First-principles data

## Ge(100)-(2×1) with every dimer capped by one SH and one H, the SH groups aligned on one side of the row, surface S atom (bonded to Ge, and to Mo of the adsorbate; 0.1 Å above the adsorbate-free surface's top heavy atom) beside the adsorbed product of the step S-H* + MoO2Cl2 → S-MoO2Cl* + HCl, coverage 0.78 per nm²
r2SCAN on r2SCAN+rVV10 geometries results
remark: the product may have lower forms; less sure, as electrons probably drifted into a level that the hole pulls down
Bader atomic charge q(S) in the core-hole final state, hole charge counted: -0.44 e